Calculations on Cu5P7Sm4 (space group I-42m) with r²SCAN+rVV10 (remark: 4f moments left out) yield a net spin moment of 0.00 μB per atom.
With r²SCAN, we obtain for HfMg (space group P4/nmm) a net spin moment of 0.00 μB per atom.
With r²SCAN, we obtain for Sc2CrF9 (space group P-3m1) a net spin moment of 0.00 μB per atom.
Calculations on Ni15Sb4Zr (space group P2/c) with r²SCAN yield a net spin moment of 0.00 μB per atom.
With r²SCAN+rVV10, we obtain for MnPt2Se6 (space group C2/m) a net spin moment of 0.00 μB per atom.
Calculations on Ag3F8 (space group P2_1/c) with r²SCAN (remark: the magnetic order is undecided) yield a net spin moment of 0.00 μB per atom.
Calculations on BiIn2 (space group P6_3/mmc) with LDA yield a net spin moment of 0.00 μB per atom.
Calculations on Ag16Al7AsB8O32 (space group I-4) with HSE06 yield a net spin moment of 0.00 μB per atom.
With r²SCAN, we obtain for O19Os4Sr7 (space group C2/m) a net spin moment of 0.00 μB per atom.
With r²SCAN, we obtain for CeLaNiPt (space group Amm2) (remark: the magnetic order is undecided) a net spin moment of 0.29 μB per atom.
With r²SCAN+rVV10, we obtain for B26N27Pd (space group P1) a net spin moment of 0.00 μB per atom.
With r²SCAN+U, we obtain for F48Gd7InV8 (space group Fm-3m) (remark: the magnetic order is undecided) a net spin moment of 0.52 μB per atom.